DFT results

r2SCAN gives an O atom (bonded to 1 In, 1 Ga and 1 Zn; 3.81 Å from the defect) at an O vacancy holding two H (charge +2; as one H on metal and a hydroxyl; the missing O was bonded to 2 In, 1 Ga and 1 Zn; nearest metals Ga at 1.9 Å, Zn at 2.1 Å, In at 2.3 Å, In at 2.5 Å and Zn at 3.3 Å) in InGaZnO₄ (amorphous, quench rate = 3 K/ps) (remark: not checked against measurements; a learned potential made the glass; without the cell's charged background, about 0.2 eV higher per unit of positive charge; with the core hole its sign may differ) an initial-state oxygen 1s core-electron binding energy minus its mean value in the film without defects of 0.21 eV and an O 1s binding energy shift without final-state effects, relative to the same atom in the absence of the defect of 0.10 eV.